When the point defect N$_\text{O}$ (1-fold site) in SeO$_{2}$ (P2$_{1}$2$_{1}$2$_{1}$) (1 in every 16 substituted) is calculated with BEEF-vdW, the cell spin magnetic moment is 1 μ_B and the largest atomic spin magnetic moment is 0.569 μ_B. When the neutral point defect Li$_\text{i}$ in Hf$_{2}$Zr$_{2}$S$_{5}$Se$_{3}$ (P3m1) (supercell of 36 atoms) is calculated with DFT-PBEsol (remark: doubtful), the cell spin magnetic moment is 0.137 μ_B and the largest atomic spin magnetic moment is 0.033 μ_B. When the neutral point defect Va$_\text{Ga}$ (site 2 of 3) in Ga$_{3}$Al$_{2}$N$_{2}$P$_{3}$ (Cm) (supercell of 30 atoms) is calculated with DFT (LDA) (remark: doubtful), the cell spin magnetic moment is 0.471 μ_B and the largest atomic spin magnetic moment is 0.093 μ_B. When the point defect Nb$_\text{V}$ in HfVF$_{6}$ (Fm-3m) (1 in every 4 substituted) is calculated with DD-PBE0 (remark: doubtful: a missing or small moment may come from starting with too little spin, or none), the cell spin magnetic moment is 6 μ_B.